| Formula | Symmetry | Theory | Result |
|---|---|---|---|
| MgCr(CO₃)₂ | P2₁/c | r²SCAN+U+rVV10 | average volume per atom 9.6 Å³ per atom |
| AlSbO3S | C2 | r²SCAN+rVV10 | mass density 3.57 g/cc; energy relative to competing phases 52 meV per atom; cohesive energy 5.02 eV per atom |
| (001) Mn₃FeIr₂ surface | Imma | DFT (r2SCAN) | vacuum work function 4.44 eV |
| TiPt₃Sb₅ | P2₁ | r²SCAN+rVV10 | enthalpy of formation -0.51 eV per atom |
| BaBiMnFeO₅ | P4/nmm | DFT (r2SCAN) | net magnetic moment μ 0.00 μB per atom |
| CuIn2GeO6 | C2/c | DFT (r2SCAN) | net magnetic moment μ 0.00 μB per atom |
| LaAl₄Si₃ | Cmcm | DFT (PBEsol) | mass density 3.62 g/cc; electronic DOS g(EF) 0.41 per eV per atom |
| AgScS₂ | P3m1 | the study of doping limits (r²SCAN, against HSE06's band edges) | CBM energy minus n-type Fermi-level pinning energy 1.29 eV |